Ta4VS8 (Cm) was studied in PBEsol, where its ΔEf equals -1.05 eV per atom.

Rh4Sc3Zn (R-3m, #166) was studied in PBEsol, where its average volume per atom equals 15.3 Å³/atom.

Within r2SCAN+D3(BJ), BRh2 (Pnma, #62) is found to have an average volume per atom of 11.3 Å³/atom.

Within TASK, a neutral Na vacancy in NaHF2 (sodium hydrogen difluoride) (Pnnm, #58) (32-atom simulation cell) is found to have a net μ_spin per cell of 1 μ_B and a maximum local spin moment of 0.144 μ_B.

The (010) surface of FFrO2Se (P2_1/m, #11) (9.9 Å thick layer) was studied in PBEsol, where its CBM depth below vacuum equals 3.40 eV.

Ga2N7Sc5 (C2/m, #12) was studied in HSE06, where its average volume per atom equals 10.8 Å³/atom.

Within r2SCAN, a neutral Ag-on-Al antisite defect in AgAlCuSc (F-43m, #216) (pure-element reservoirs, 32-atom supercell) is found to have an E_f of 0.94 eV.

F3In2 (C2/m, #12) was studied in r2SCAN, where its lattice parameter along the a axis equals 15.19 Å, its cell parameter along the b axis equals 4.284 Å, its cell length c equals 5.997 Å, its density equals 5.291 g/cm^3, its average distance from each atom to its closest neighbor equals 2.226 Å and its conventional unit cell angle β equals 112.8 degrees.

A sheet of Tl2O (thallous oxide) (R-3m, #166) (number of layers: 1) was studied in LDA, where its CBM depth below vacuum equals 4.30 eV.

NbPt12Ti2V (I4/mmm, #139) was studied in r2SCAN, where its ΔEf equals -0.76 eV per atom.

Within r2SCAN+rVV10, K2IrBr6 (potassium hexabromoiridate(IV)) (C2/m, #12) (remark: doubtful: it includes the strain energy of another functional's geometry) is found to have a ΔEf of -1.29 eV per atom.

Within OFR2, PPd6S7Y2 (I222, #23) (intermediate pair) is found to have a D(E) averaged from about 0.4 eV below to about 0.4 eV above EF of 0.249 states/eV per atom.

Within r2SCAN, the (100) surface of Ag2SnZn2 (P4/mbm, #127) (11.8 Å thick layer) is found to have a work function Φ of 4.28 eV.

Br substituting for S (site 3 of 6) in S3Sn2Te (P3m1, #156) (1 of 18 replaced) was studied in rVV10, where its substitution energy equals -0.31 eV.

Within AM05, As substituting for Se in KCuSe (P63/mmc) (1 in 8) (remark: doubtful: it includes the strain energy of another functional's geometry) is found to have a substitution energy of 1.28 eV.

Within PET-MAD-S 1.6 (machine-learned potential), Au6MgCu7 (Amm2) is found to have a highest Γ-point phonon frequency of the simulation cell of 294.4 1/cm.

Within B1WC, Be substituting for Si (site 4 of 8) in 24R-SiC (R3m) (12.5% Be) is found to have a calculated energy separation between the highest filled and lowest empty states of 0.000 eV.

Within PBEsol, the (001) surface of MgSnGe2O6 (C2/c) (5.4 Å film) is found to have an E_vac − E_VBM of 6.12 eV.

Within HSE06, AgCuIn2Te4 (I-42m, #121) is found to have a lattice parameter along the a axis of 6.365 Å, a cell length c of 12.74 Å, a density of 5.862 g/cm^3, an average distance from each atom to its closest neighbor of 2.683 Å and a minimum interatomic distance of 2.606 Å.

S substituting for O (site 2 of 2) in MoO6V3 (R3, #146) (1 of 24 replaced) was studied in r2SCAN (remark: doubtful), where its D(E) averaged from about 0.4 eV below to about 0.4 eV above EF equals 0.397 states/eV per atom, its spin polarization near EF equals 74.44 %, its net μ_spin per cell equals 12 μ_B and its maximum local spin moment equals 1.648 μ_B.

Within r2SCAN+rVV10, Ge substituting for Al in L10 manganese aluminum (1 of 16 replaced) is found to have a D(E) averaged from about 0.4 eV below to about 0.4 eV above EF of 0.501 states/eV per atom, a spin polarization near EF of -37.67 % and a maximum local spin moment of 2.894 μ_B.

Within HISS, a neutral In vacancy in C2InSiZr4 (P-6m2, #187) (32-atom simulation cell) is found to have a D(E) averaged from about 0.4 eV below to about 0.4 eV above EF of 0.342 states/eV per atom.

A neutral Pt self-interstitial in BPt2 (Fddd, #70) (24-atom supercell, B-rich conditions) was studied in PBEsol, where its E_f equals 3.02 eV.

Within LDA, the (100) surface of Al2CaCu2 (I4/mmm, #139) (4.1 Å thick layer) (remark: doubtful) is found to have a D(E) averaged from about 0.2 eV below to about 0.2 eV above EF of 0.590 states/eV per atom.

Within PBEsol, the (10-10) surface of Hf3PtAl3Ge2 (P-62m) (17.6 Å film) is found to have a D(E) averaged from about 0.2 eV below to about 0.2 eV above EF of 0.599 states/eV per atom.

Within HISS, As4Ca5P4 (C2/m, #12) is found to have a calculated energy band gap of 2.02 eV.

A neutral Hf vacancy (8-fold site) in Ge4Hf5 (P6_3/mcm, #193) (36-atom simulation cell) was studied in PBEsol, where its D(E) averaged from about 0.4 eV below to about 0.4 eV above EF equals 0.450 states/eV per atom.

Within PBEsol, N substituting for C in CLaRu2Zn2 (P4/mmm, #123) (1 of 4 replaced) is found to have a D(E) averaged from about 0.4 eV below to about 0.4 eV above EF of 0.473 states/eV per atom.

The (010) surface of Zr3Ru2Si4 (C2/m) (4.0 Å film) was studied in PBEsol, where its D(E) averaged from about 0.2 eV below to about 0.2 eV above EF equals 0.846 states/eV per atom.

The (101) surface of LaOPZn (P4/nmm, #129) (3.6 Å thick layer) was studied in AM05, where its CBM depth below vacuum equals 2.03 eV.

Within LAK, a neutral Li vacancy in LiFeO3 (R-3) (40-atom cell) is found to have a net μ_spin per cell of 1 μ_B and a maximum local spin moment of 2.602 μ_B.

Within MACE-MPA-0 (machine-learned potential), Bi2BrClO4Sr2 (Pm, #6) is found to have a shear modulus (VRH average) of 16.02 GPa, a modulus of elasticity (Hill average) of 41.74 GPa, a highest Γ-point phonon frequency of the simulation cell of 551.2 1/cm, a Hill-averaged Poisson ratio of 0.303, a longitudinal wave velocity of the polycrystalline aggregate of 3.200 km/s and a vt (polycrystal) of 1.701 km/s.